Calculated properties

| formula | symmetry | functional | remark | result |
|---|---|---|---|---|
| Hf$_2$NbC$_3$ | P-3m1 | DFT (r2SCAN) | - | ΔH$_f$ -1.0 eV atom⁻¹ |
| 2H-CuScO2 | P63/mmc | HSEsol | - | total magnetic moment per atom 0.0 Bohr magnetons per atom |
| HfBr(0001) surface | R-3m | r2SCAN+D4 | - | electron work function 3.0 eV |
| Dy$_2$PdGa$_3$ | Cm | anisotropic Eliashberg theory in r2SCAN | - | anisotropic Eliashberg T$_c$ (r2SCAN) 0.4 K |
| Pd$_2$CuBe | P4/mmm | DFT (r2SCAN) | - | mean atomic volume 12 A^3/atom |
| ScZr4N4 | I4/m | DFT (r2SCAN) | - | bulk modulus 204 GPa |
| Y$_4$Ni$_3$Al$_{16}$ | P4/mmm | DFT (r2SCAN) | - | total magnetic moment per atom 0.0 Bohr magnetons per atom |
| PbNd₂Si₂Se₈ | Cc | hybrid DFT (HSE06) | 4f levels left out | calculated band gap E$_g$ 2.4 eV |